With transition-state theory on optB88-vdW//r2SCAN+rVV10, we obtain for the reaction [C4H10O3P]H* + MoCl5 → [C4H10O3P]MoCl4* + HCl at a full inhibitor layer of butylphosphonic acid (bound by BuPO3H2 → PC4H10O3* + ½ H2; 5.7 per nm²) on pristine Ru(0001) (supercell area 1.57 nm², p_gas = 10 Pa) (remark: not checked against measurements; each molecule is taken to wait as the bound ion; from a constrained structure, not a true saddle; the adsorbed precursor is ionized, so this holds only at about one per cell; the final products' energy is unknown; the reference layer relaxed to a lower form; with estimated vibrations) a log₁₀ of the net reaction rate per surface site (s⁻¹) at 250 °C, side reactions ignored of -30.5, a log₁₀ of the net reaction rate per surface site (s⁻¹) at 400 °C, side reactions ignored of -21.7 and a log₁₀ of the net reaction rate per surface site (s⁻¹) at 550 °C, side reactions ignored of -17.8.
Calculations on an O atom (bonded to 1 In, 1 Ga and 1 Zn; to 1 In, 1 Ga and 2 Zn without the defect; 2.68 Å from the defect) at an O vacancy (charge +2; the missing O was bonded to 3 In and 1 Ga; nearest metals Ga at 2.1 Å, In at 2.3 Å, In at 2.4 Å, In at 2.5 Å and Zn at 3.1 Å) in InGaZnO4 (amorphous) with LAK on r2SCAN geometries (remark: such values missed their lab check; a learned potential made the glass; includes a lasting rearrangement of the glass) yield a ¹⁷O QCC (C_Q) of 5.15 MHz.
Calculations on a twinned bicrystal of MnP-type NiSi with boron in the interstices of its (110) twin boundary (with 2.94 solute atoms per square nanometre) with DFT-r2SCAN yield a nearest-neighbor B-Si distance (shortest) of 2.01 Å, a nearest-neighbor B-Ni distance (shortest) of 2.03 Å, a B solute Bader net charge of -1.26 e and a dilation normal to the GB plane relative to the clean GB of 0.31 Å.
Calculations on splitting of SiH3CH2CHCH2* into CH2CHCH2* + SiH3* on the mixed cobalt/silicon-terminated CoSi(100) surface with optB88-vdW//rev-vdW-DF2 (remark: not checked against measurements) yield a reaction energy for separately adsorbed reactants and products of -0.12 eV.
Calculations on the gas-phase reaction Y(OEt)3 → YH(OEt)2 + MeCHO with r2SCAN-D4//PBE0-D3(BJ) (remark: not checked against measurements) yield a ΔH_rxn at 298 K of 245.1 kJ mol⁻¹.
With ωB97M-V//ωB97X-D3(BJ), we obtain for gaseous SnCl(py) (name: chloro(pyridine)tin) (remark: not checked against measurements) a first adiabatic ionization energy of 5.72 eV.
Calculations on the band of the Al-O stretch of OH bonded to Al (mixed with the bend of OH bonded to Al; motion of the slab's own bonds; the 2nd highest in wavenumber of 3 such; one mode per cell) on amorphous Al2O3 with a surface OH density of 7.2 nm⁻² (in-plane cell area of 1.1 nm²) with rev-vdW-DF2 (remark: not checked against measurements; one small patch, and a learned potential made the glass) yield an infrared intensity per cell for polarization perpendicular to the surface of 3.8 km/mol.
Calculations on Ru(EtCp)2 adsorbed on hydroxylated anatase TiO2(001), with 4.7 terminal OH per nm² (coverage 0.78 × 10¹⁴ cm⁻², molecular state) with r2SCAN+rVV10 (remark: not checked against measurements; the real surface's reconstruction is left out) yield an Ead (negative values indicate attraction to the surface) of -1.05 eV.
With DFT-r2SCAN, we obtain for AlPt5P (P4/mmm, No. 123) (r2SCAN-relaxed structure) a ρλ along the a axis at constant λ of 45.5 ×10⁻¹⁶ Ω m², a (ρ₀λ)_c, constant mean free path of 31.3 ×10⁻¹⁶ Ω m² and a product of bulk resistivity and electron mean free path ρ0λ (constant λ, conductivity averaged over directions) of 39.5 ×10⁻¹⁶ Ω m².
With r2SCAN ΔSCF on HSE06+D3(BJ) geometries, we obtain for an O atom (bonded to 2 Si at 1.63 to 1.64 Å with an angle of 118°; 1.8 Å into the amorphous SiO2 from the interface) in a stack of SiO2 (amorphous) on MoS2 (monolayer) (remark: atoms' shifts narrowly missed their lab check; one small model of the interface) a ΔBE(O 1s) vs. the amorphous SiO2 interior mean of -0.32 eV.
Calculations on an extra Ta atom in amorphous Ru50Ta50 (relaxed from the largest voids, mean over sites) with DFT-r2SCAN (remark: not checked against measurements; a learned potential made the glass) yield an insertion energy relative to bulk Ta of 0.68 eV and a solution energy at the saddle point of the lowest-barrier hop, relative to bulk Ta of 1.97 eV.
Calculations on the gas-phase reaction TeMe(NEtMe) → TeMe + NEtMe with PBE0-D3(BJ) yield a reactant Te-N distance to the leaving group of 2.025 Å, a Σ(Wiberg-Mayer bond orders) to the leaving ligand of 0.90, a relaxed force constant of the breaking bond of 240 N/m, a QTAIM charge of the leaving ligand in the reactant of -0.43 e and an electronic bond dissociation energy without fragment relaxation of 202 kJ mol⁻¹.
With rev-vdW-DF2//r2SCAN+rVV10, we obtain for the etch step (*O)2SiF2 + H2S(g) → (*O)SiF2(SH) + *OH (H2S breaking the Si-O back bond) on hydroxylated α-quartz SiO2(0001) (9.7 geminal silanols/nm²) (simulation cell of 1.44 nm²) (remark: not checked against measurements) a pre-reaction adsorption energy (negative = favorable) of -0.48 eV and a reaction energy ΔEr (product relative to isolated reactants) of 0.39 eV.
Calculations on a Ga atom (bonded to 4 O; 3.30 Å from the defect) at interstitial H (charge -1; as a hydroxyl; nearest metals In at 2.6 Å, In at 2.6 Å, In at 2.8 Å, Zn at 3.1 Å and In at 3.2 Å) in non-crystalline In–Ga–Zn oxide with [In]:[Ga]:[Zn] = 2:2:1 with DFT-r2SCAN (remark: not checked against measurements; a learned potential made the glass; metals trap two of the electrons, and in HSE06 such forms are almost never as stable as charge +1; includes a lasting rearrangement of the glass; without the cell's charged background, about 0.2 eV higher per unit of positive charge; with the core hole its sign may differ) yield an initial-state contribution to the Ga 1s binding energy shift from the average over Ga atoms in the defect-free film of 0.27 eV and an initial-state contribution to the Ga 1s binding energy shift, referenced to the same atom with no defect present of -0.05 eV.
Calculations on gaseous RhCl2(OH) (name: dichloro(hydroxo)rhodium) with CCSD(T)//ωB97X-D3(BJ) (remark: not checked against measurements; a ground state's spin is unsure) yield an ionisation energy (vertical) of 9.77 eV, a first adiabatic ionization energy of 9.77 eV, a VEA of 2.45 eV and an adiabatic electron affinity (AEA) of 3.57 eV.
With r2SCAN+rVV10 on r2SCAN geometries, we obtain for an additional molybdenum atom in the amorphous Nb2O5 matrix (charge q = +4, EF − E_VBM = Eg/2, mean of the per-cell minimum-energy sites) (remark: not checked against measurements; a learned potential made the glass; charge or spin leaves the guest in some cells) an insertion energy relative to bulk Mo of -3.71 eV and a dissolution energy with respect to a free Mo atom of -9.69 eV.
Calculations on a free-standing HfO2 slab (parent phase: polar orthorhombic Pca21, orientation: (101), cation layers: 8) (polar axis: c, in-plane lattice: relaxed, areas: as cut, surfaces: bare, face labels: by as-cut polarization) with r2SCAN on r2SCAN+rVV10 geometries (remark: not checked against measurements) yield an E(parent bulk) − E(monoclinic P21/c bulk) of 61.7 meV per cation.
With r2SCAN + a wind-force scattering model, we obtain for the jump of one matrix nickel atom into an adjacent vacant nickel site in Al3Ni5 (Cmmm, No. 65) (2.6 Å hop from Ni 2a to Ni 4h, jump vector (0.28, 0, 0.5) in fractional coordinates, a < b) (remark: this method missed its lab check; its sign is often wrong in transition metals) an electron-wind coefficient K = Z*_wind ρ for current along the jump (negative for a push along the electron flow) of -58 μΩ·cm, an electron-wind coefficient K = Z*_wind ρ for current along a (negative for a push along the electron flow) of -21 μΩ·cm and a wind-force parameter K = Z*w ρ for c-axis current (negative when the electron wind pushes the atom along the electron flow) of -93 μΩ·cm.
Calculations on the vacancy-P pair (v_Si–P_Si) in 4H-SiC (4H polytype, charge 0, spin 3/2, on the hexagonal site of Si and the quasi-cubic site of Si, about Cs symmetry, nucleus: P with 4 C at 1.75 to 1.84 Å, part of the defect, 4.91 Å from the atom with the most spin) with PBEsol on HSE06 geometries (remark: the isotropic part lacks core polarization; in a test radical the isotropic part was over 25% off the all-electron value) yield a ³¹P isotropic hyperfine interaction a_iso of -10.9 MHz and a ³¹P dipolar HFC A_dip (A∥ = A_iso + 2A_dip) of -0.19 MHz.
Calculations on polar orthorhombic (Pca21) HfO2 with In on 6.25% of the cation sites and compensating vacancies on 1.56% of the O sites ((001) film at +2% biaxial strain, one quasi-random Hf30In2O63 cell, single domain, axis 1 the long one and 3 along the polarization as counted from fluorite) with r2SCAN+rVV10 (remark: not checked against measurements) yield an effective piezoelectric coefficient d33,f of a clamped film along the film normal of -4.85 pm/V.
With harmonic transition-state theory on optB88-vdW//rev-vdW-DF2, we obtain for the loss of one H atom from adsorbed CH3CH(CH)NC(CH3)NCH(CH3)CH3 to the Co(0001) surface, leaving CH3CH(CH)NC(CH3)NCH(CH2)CH3* and H* (remark: the same calculation in rev-vdW-DF2 missed its lab check on barriers) a decadic logarithm of the forward rate coefficient in s⁻¹ at 200 °C of 5.6, a decadic logarithm of the forward rate coefficient in s⁻¹ at 300 °C of 6.9, a decadic logarithm of the forward rate coefficient in s⁻¹ at 400 °C of 7.8 and a log10 of the reverse rate constant in s⁻¹ at 300 °C, per site at unit coverages of 7.4.
Calculations on niobium atom replacing platinum in a free-standing 1T-PtSe2 monolayer with DFT-HSE06 (remark: a charge is only barely stable; such values missed their lab check) yield an acceptor level (−/0) above Ev of 1.94 eV, an acceptor level (−/0) below Ec of 0.04 eV and a (0/-1) charge transition level relative to the vacuum level of -4.19 eV.
Calculations on the aqueous cleavage of the Si-Br bond of Si(SiH3)3-Br (a cluster model of silicon after a halogen's etch) by NH3 (3 further explicit waters, etchant at 1 mol/L, associative path) with LC-ωPBE-D3(BJ)/SMD//B3LYP-D4 (remark: this method missed its lab check; the change with temperature is unreliable) yield a lg(k/s⁻¹) per bond from Eyring theory at 80 °C and c(etchant) = 1 mol/L of 5.0.
Calculations on the reaction Si-C + HF → Si-F + H-C of one molecule with one Si-C bond in amorphous SiOCN with 11 at.% H (Si40O40N18C10H14 model) (at one 1.98 Å bond picked for a low transition state, with the attacked Si bonded to 2 O, 1 N and 1 C, and the leaving C to 2 H and 2 Si at angles of 97°, 109° and 140° to the bond) with r2SCAN+rVV10 (remark: barely checked against measurements; the glass is a bond-switching model; probably about 0.2 eV too low, to judge by coupled cluster on molecules) yield an ETS (vs. free gas + empty glass) of 0.51 eV and a barrier to reaction from the molecule's energetically most favourable state beside the bond of 1.12 eV.
With DFT-HSE06, we obtain for wurtzite GaN co-doped with Zn (33.3% of cation sites) and Nb (16.7% of cation sites) (unstressed, disorder represented by a single Ga24Zn16Nb8N48 quasirandom cell) (remark: this method missed its lab check) a computed bandgap energy (counting any defect levels) of 2.0 eV.
With rev-vdW-DF2, we obtain for the surface reaction WO2(C2H4)Cl_ads → WO2Cl_ads + C2H4_ads over W(110) (remark: this method puts whole depositions too far uphill) a reaction energy for separately adsorbed reactants and products of -0.32 eV.
With DFT-r2SCAN, we obtain for Bi at the Ga position (Bi_Ga) in monoclinic Ga2O3 (Wyckoff position 4i, 6-fold coordinated by O, average bond length 2.00 Å) a Bader charge of the Bi atom in charge state +2 of 2.65 e, a Bader charge of the Bi atom in charge state +1 of 2.26 e and a Bader charge of the Bi atom in charge state 0 of 1.99 e.
With DFT-r2SCAN, we obtain for an unsupported (101) film with a thickness of 0.59 nm, made of MoSi2 (I4/mmm, No. 139) (6-atomic-layer slab, Si-terminated on both sides, unrelaxed spacing of 0.99 Å to the subsurface Mo layer, ordered O adlayer (7.4 atoms/nm²) on the top surface, T = 300 K, transport along [010], projected onto atomic spheres) a relative contribution of atomic layer 6 from the top (silicon) to the ballistic conductance of 4.3 %.
With RPBE//rev-vdW-DF2, we obtain for O3 adsorbed on Cu(111) (remark: the same calculation in rev-vdW-DF2 missed its lab check; some starts fell apart, so it may be short-lived) an adsorption energy, with more negative values meaning stronger binding of -1.52 eV and a ΔEf [H2O(g)/H2(g) reference] of 7.04 eV.
With r2SCAN+rVV10, we obtain for a free-standing (-111) slab of monoclinic (P21/c) Hf0.5Zr0.5O2 with 5 cation layers (alternating Hf/Zr layers, coverage of 2 H2O per 44 Å² surface cell on each side) (remark: not checked against measurements; sensitive to the arrangement of H) a mean d(cation–OH) for OH bonded to 2 cations on the face with lower E_vac of 2.20 Å, an average Bader charge of OH bonded to 2 cations on the surface with the lower vacuum level of -0.70 e, a mean d(cation–H2O) for H2O bonded to 1 cation on the face with lower E_vac of 2.28 Å and an atoms-in-molecules (AIM) charge averaged over H2O species bonded to 1 cation on the face with the lower-lying vacuum level of 0.02 e.
With binary-encounter-Bethe (BEB) theory on Hartree-Fock orbitals with an ωB97M-V threshold, we obtain for gaseous WCl2 (name: tungsten dichloride) (remark: not checked against measurements; Hartree-Fock's electronic state may differ from DFT's; a ground state's spin is unsure) a total electron ionization cross section at 10 eV of 0.148 Å², a total electron ionization cross section at 12 eV of 0.519 Å², a total electron ionization cross section at 15 eV of 1.95 Å², a total electron ionization cross section at 20 eV of 4.87 Å², a total electron ionization cross section at 30 eV of 8.35 Å² and a total electron ionization cross section at 50 eV of 10.9 Å².
Calculations on CH2C(CH)O* → CH2CCH* + O* on the Si-terminated NiSi2(111) surface with optB88-vdW//rev-vdW-DF2 (remark: the same calculation in rev-vdW-DF2 missed its lab check) yield a barrier height from the adsorbed reactant to the transition state of 1.12 eV.